AgGeS2 [Pmn2_1, no. 31] was studied in DFT (r2SCAN), where its G equals 15.3 GPa, its Young's modulus E equals 41.6 GPa, its transverse contraction ratio equals 0.35, its calculated density equals 4.67 g/cm3, its bulk modulus of elasticity equals 39.1 GPa and its A^U equals 2.4.